When orthorhombic Nb4Ru4CN3 in Pmm2, #25 is calculated with r2SCAN+rVV10, the density of electronic states g(E) within roughly 0.4 eV on either side of the Fermi level is 0.592 states/eV per atom and the ΔE relative to the I4mm configuration is -3.427 meV/atom. We ran r2SCAN on W4Ir2PtAg in Pmm2 (-0.5% biaxial strain in the (001) plane) and found that its a-axis lattice constant is 2.749 Å, its b is 4.466 Å, its length of lattice vector c is 9.886 Å, its theoretical density is 19.46 g/cm^3, its nearest-neighbor distance averaged over all atoms is 2.745 Å and its min. Ir–1NN distance is 2.744 Å.